With DFT-LDA, we obtain for MgTeO4 (Cmcm) a mean electron effective mass of 0.38 electron masses. Calculations on GaAlS3 (R32, no. 155) with MACE-MPA-0+D3(BJ) (machine-learned potential) (remark: without LO-TO splitting) yield a highest zone-center phonon frequency of 378 cm⁻¹. Calculations on W2Sn2Se3Te5 (P3m1, no. 156) with rev-vdW-DF2 yield a density of 7.721 g/cm³, a mean distance to the nearest neighbour of 2.792 Å, a lattice constant a of 3.570 Å, a lattice constant c of 28.84 Å and a mean distance from the Sn site to its 6 nearest neighbours of 2.986 Å. Calculations on InAl2Sb3 (Imm2, no. 44) with GGA-PBEsol (remark: doubtful) yield a mean electronic relative permittivity of 13.84 and a long-wavelength refractive index (mean over directions) of 3.720. With PET-OMAD-S (machine-learned potential), we obtain for Al6N3PAs2 (Cm, no. 8) (-1.5% uniaxial strain parallel to [001]) an energy relative to the unstrained cell of 1.405 meV/atom and a uniaxial stress, positive in tension of -1.919 GPa. With PET-OMAD-S (machine-learned potential), we obtain for In2GaNAs2 (P3m1, no. 156) a volume of 22.3 Å³ per atom. With PET-OMat-S (machine-learned potential), we obtain for Cd3ZnTe2Se2 (Pm, no. 6) ((001) in-plane biaxial strain of -1.5%) an energy relative to the unstrained cell of 2.983 meV/atom and a mean in-plane stress, positive in tension of -1.012 GPa. Calculations on Hf2TiO6 (Immm, no. 71) with GGA-PBEsol yield a volume of 10.1 Å³ per atom. With SevenNet-l3i5 (machine-learned potential), we obtain for NbZr3O8 (I4/mmm) a volume of 11.3 Å³ per atom. Calculations on a 2D sheet of TaNbSe2S2I4 (uniaxial strain of +0.75% in the sheet plane, transverse to the shortest primitive vector) with GGA-PBEsol yield an electron affinity of 3.73 eV. Calculations on GaAlNSb (Pmm2, no. 25) with GGA-PBEsol yield a lowest optical phonon at the zone centre (negative if imaginary) of 100.4 cm⁻¹. Calculations on WC-type VN (at 9 GPa) with MACE-MPA-0 (machine-learned potential) yield an enthalpy relative to the rocksalt structure of 66.53 meV/atom.